First-principles data

- PdPtSi2 [P21/m], 1 + 1 superlattice: DFT (PBE) (remark: doubtful: the average over energy may be far from the value at the Fermi level itself, and can even change the other way) density of electronic states g(E) within roughly 0.4 eV on either side of the Fermi level 0.247 states/eV per atom
- IrPt2Cu3 [P3m1]: DFT (PBE) cell volume per atom 13.9 Å³/atom
- YGe<sub>2</sub> [P6/mmm]: DFT (PBE) density of electronic states g(E) within roughly 0.4 eV on either side of the Fermi level 0.465 states/eV per atom
- paraelectric LiTaO<sub>3</sub>: DFT (PBE) hole eff. mass (directional harmonic avg.) 1.780 mₑ